[harmonic transition-state theory on optB88-vdW//rev-vdW-DF2] reaction Al(N(CH3)2)2Cl* → Al(N(CH3)2)Cl* + N(CH3)2* on Al/Cu-terminated η2-CuAl(001) (axes b < c < a) (remark: the same calculation in rev-vdW-DF2 missed its lab check on barriers; the barrier may be too low, as DFT didn't follow the whole path): log10 of the forward rate constant in s⁻¹ (200 °C) = 1.9, log10 of the forward rate constant in s⁻¹ (300 °C) = 4.0, log10 of the forward rate constant in s⁻¹ (400 °C) = 5.4, log10 of the backward rate constant in s⁻¹ (300 °C, per site at unit coverages) = 6.6, log10 of the reaction probability per collision from the gas (300 °C) = 0.0
[harmonic transition-state theory on optB88-vdW//rev-vdW-DF2] *Ru(CH2CHCHCH2)(CO)3 → *Ru(CH2CHCHCH)(CO)3 + *H on NH*-precovered Ru(0001), 7.5 NH* nm⁻², periodic surface cell of 1.59 square nanometres (remark: the same calculation in rev-vdW-DF2 missed its lab check on clean surfaces' barriers; a ligand is bound by another atom than usual; the layer has a lower arrangement that the search missed; may be too fast, as any rise to the separated fragments isn't counted): log10 of the forward rate constant in s⁻¹ (200 °C) = 7.9, log10 of the forward rate constant in s⁻¹ (300 °C) = 8.8, log10 of the forward rate constant in s⁻¹ (400 °C) = 9.4
[harmonic transition-state theory on optB88-vdW//rev-vdW-DF2] reaction IrCp(CO)2* → Ir(CO)2* + (Cp)* on Ir(111) precovered with 1.2 (Cp) per nm², periodic surface cell of 1.61 square nanometres (remark: the same calculation in rev-vdW-DF2 missed its lab check on clean surfaces' barriers; an adsorbate's ring lies on the surface, and has nearly left its metal; may be too fast, as any rise to the separated fragments isn't counted): log10 of the forward rate constant in s⁻¹ (200 °C) = 8.4, log10 of the forward rate constant in s⁻¹ (300 °C) = 9.3, log10 of the forward rate constant in s⁻¹ (400 °C) = 10.0
[harmonic transition-state theory on RPBE//rev-vdW-DF2] reaction Ti(N(CH3)2)2Cl2* → Ti(N(CH3)2)2Cl* + Cl* on Si-terminated C54-TiSi2(111) precovered with 3.7 N(CH3)2 per nm², periodic surface cell of 1.36 square nanometres (remark: the saddle has no imaginary mode on a rigid slab; the surface itself rearranges; the layer rearranges into a higher form than its reference, and a lower one may exist; may be too fast, as any rise to the separated fragments isn't counted; the reactant is unbound in this method, so this means little): log10 of the forward rate constant in s⁻¹ (200 °C) = -32.1, log10 of the forward rate constant in s⁻¹ (300 °C) = -24.7, log10 of the forward rate constant in s⁻¹ (400 °C) = -19.5
[harmonic transition-state theory on RPBE//rev-vdW-DF2] reaction MoH2Cp2* + H* → MoHCp2* + H2* on Mo(110) precovered with 11.4 H per nm², periodic surface cell of 1.75 square nanometres (remark: an adsorbate's ring lies on the surface, and has nearly left its metal; an adsorbed state may be short-lived; the barrier may be far too high, as the path may not begin at the reactant's lowest pose; may be too fast, as any rise to the separated fragments isn't counted): log10 of the forward rate constant in s⁻¹ (200 °C, per site at unit coverages) = -18.7, log10 of the forward rate constant in s⁻¹ (300 °C, per site at unit coverages) = -12.9, log10 of the forward rate constant in s⁻¹ (400 °C, per site at unit coverages) = -8.9
[harmonic transition-state theory on rev-vdW-DF2] reaction Rh(CH2CHCHCH2)(Cp)* → Rh(cyclo[CCHCHCHCH])(CH2CHCHCH2)* + H* on Rh(100) (remark: this method missed its lab check on barriers; an adsorbate's ring lies on the surface, and has nearly left its metal; it probably has a faster way to split): log10 of the forward rate constant in s⁻¹ (200 °C) = 8.6, log10 of the forward rate constant in s⁻¹ (300 °C) = 9.3, log10 of the forward rate constant in s⁻¹ (400 °C) = 9.9, log10 of the backward rate constant in s⁻¹ (300 °C, per site at unit coverages) = 2.5
[harmonic transition-state theory on optB88-vdW//rev-vdW-DF2] the reaction Co(iPr-amd)2* → Co(iPr-amd)* + iPr-amd* on Co/Si-terminated CoSi(100) precovered with 14.1 Si per nm², 1.56 nm² cell, iPr-amd: N,N'-diisopropylacetamidinate (remark: the same calculation in rev-vdW-DF2 missed its lab check on clean surfaces' barriers; the barrier may be far too high, as the path may not begin at the reactant's lowest pose; the path may rise further; only an estimate, as no saddle converged; may be too fast, as any rise to the separated fragments isn't counted): log10 of the forward rate constant in s⁻¹ (200 °C) = 6.5, log10 of the forward rate constant in s⁻¹ (300 °C) = 7.6, log10 of the forward rate constant in s⁻¹ (400 °C) = 8.4, log10 of the reaction probability per collision from the gas (300 °C) = 0.0
[harmonic transition-state theory on rev-vdW-DF2] AlH(CH3)2Cl* → Al(CH3)2Cl* + H* on the Al-terminated Ni2Al3(10-11) surface (remark: this method missed its lab check on barriers): log10 of the forward rate constant in s⁻¹ (200 °C) = 9.5, log10 of the forward rate constant in s⁻¹ (300 °C) = 10.1, log10 of the forward rate constant in s⁻¹ (400 °C) = 10.5, log10 of the backward rate constant in s⁻¹ (300 °C, per site at unit coverages) = 10.1
[harmonic transition-state theory on optB88-vdW//rev-vdW-DF2] step Al(N(CH3)3)* → Al* + N(CH3)3* on the (110) face of RuAl, Al/Ru-terminated (remark: the same calculation in rev-vdW-DF2 missed its lab check on barriers): log10 of the forward rate constant in s⁻¹ (200 °C) = 6.1, log10 of the forward rate constant in s⁻¹ (300 °C) = 7.3, log10 of the forward rate constant in s⁻¹ (400 °C) = 8.2, log10 of the backward rate constant in s⁻¹ (300 °C, per site at unit coverages) = 8.8
[harmonic transition-state theory on optB88-vdW//rev-vdW-DF2] SiF2I2* → SiFI2* + F* on the Mo/Si-terminated (110) surface of tetragonal MoSi2 (remark: the same calculation in rev-vdW-DF2 missed its lab check on barriers; the barrier may be too low, as DFT didn't follow the whole path): log10 of the forward rate constant in s⁻¹ (200 °C) = 4.2, log10 of the forward rate constant in s⁻¹ (300 °C) = 5.7, log10 of the forward rate constant in s⁻¹ (400 °C) = 6.7, log10 of the backward rate constant in s⁻¹ (300 °C, per site at unit coverages) = 2.5, log10 of the reaction probability per collision from the gas (300 °C) = 0.0
[harmonic transition-state theory on RPBE//rev-vdW-DF2] the reaction Hf(N(CH3)2)3(NH3)* → Hf(N(CH3)2)3* + NH3* on Hf/N-terminated HfN(100) (remark: the barrier may be too low, as DFT didn't follow the whole path): log10 of the forward rate constant in s⁻¹ (200 °C) = 0.6, log10 of the forward rate constant in s⁻¹ (300 °C) = 2.7, log10 of the forward rate constant in s⁻¹ (400 °C) = 4.2, log10 of the backward rate constant in s⁻¹ (300 °C, per site at unit coverages) = -7.7
[harmonic transition-state theory on r²SCAN+rVV10//rev-vdW-DF2] the reaction AlH(CH3)2* → AlH(CH3)* + CH3* on Al/Ni-terminated NiAl(110) precovered with 1.2 iPr-dad per nm², 1.64 nm² cell, iPr-dad: 1,4-diisopropyl-1,4-diazabutadiene (remark: the same calculation in rev-vdW-DF2 missed its lab check on clean surfaces' barriers): log10 of the forward rate constant in s⁻¹ (200 °C) = 7.0, log10 of the forward rate constant in s⁻¹ (300 °C) = 7.9, log10 of the forward rate constant in s⁻¹ (400 °C) = 8.5, log10 of the backward rate constant in s⁻¹ (300 °C, per site at unit coverages) = 11.2, log10 of the reaction probability per collision from the gas (300 °C, if the layer doesn't block it) = 0.0
[harmonic transition-state theory on RPBE//rev-vdW-DF2] AlH3–F bond-breaking step AlH3F* → AlH3* + F* on Al-terminated D023-ZrAl3(110): log10 of the forward rate constant in s⁻¹ (200 °C) = 12.2, log10 of the forward rate constant in s⁻¹ (300 °C) = 12.3, log10 of the forward rate constant in s⁻¹ (400 °C) = 12.4, log10 of the backward rate constant in s⁻¹ (300 °C, per site at unit coverages) = 9.6